Computed values

r²SCAN run on BaCu2S2 (I4_1/amd, tetragonal), biaxially strained by -3% in the (001) plane finished: E(ε) − E(0) = 10.54 meV atom⁻¹, ⟨σ_∥⟩ (tension positive) = -2.410 GPa
PET-OMat-S (machine-learned potential) run on NaInSe2 (P-3m1, trigonal), biaxially strained by -3% in the (0001) plane finished: E(ε) − E(0) = 14.50 meV atom⁻¹, ⟨σ_∥⟩ (tension positive) = -3.383 GPa
SevenNet-l3i5 (machine-learned potential) run on CdAl4As4S (R3m, rhombohedral), biaxially strained by +1% in the (10-10) plane finished: E(ε) − E(0) = 1.633 meV atom⁻¹, ⟨σ_∥⟩ (tension positive) = 1.086 GPa
PET-OMat-S+D3(BJ) (machine-learned potential) run on Hg4ZnSe2Te3 (R3m), -2% biaxial strain in the (11-20) plane finished: E(ε) − E(0) = 5.323 meV atom⁻¹, ⟨σ_∥⟩ (tension positive) = -1.341 GPa